First-principles data

- tetragonal Ag₂HgGeS₄ [#82]: r2SCAN (remark: doubtful) hole effective mass m_h* harmonically averaged over directions 0.847 m₀
- Rb2SrSnS4 [I-42m]: r²SCAN+D3(BJ) (remark: doubtful) hole effective mass m_h* harmonically averaged over directions 0.929 m₀
- trigonal RbCsZn₂P₂ [#164]: PBEsol hole effective mass m_h* harmonically averaged over directions 0.185 m₀, isotropic shear modulus μ (Hill approximation) 26.82 GPa, Young's modulus (Voigt–Reuss–Hill average) 65.49 GPa, elastic stiffness constant C11 105.3 GPa, elastic stiffness constant C12 29.95 GPa
- Ba2CdSb2 [Cmc21]: rMGGAC hole effective mass m_h* harmonically averaged over directions 0.349 m₀